Calculated properties

[rVV10] NbSn₂S₄Se₂ (#12), 2D sheet, 3 layers: cleaving energy = 0.4 J m⁻²
[rVV10] VSe₂ (vanadium diselenide) (#187), 2D sheet, 4 layers: cleaving energy = 0.5 J m⁻²
[r2SCAN+rVV10] PbClI (#156), 2D sheet, 4 layers: cleaving energy = 0.2 J m⁻²
[rVV10] PVS₄ (#12), 2D sheet, 2 layers: cleaving energy = 0.4 J m⁻²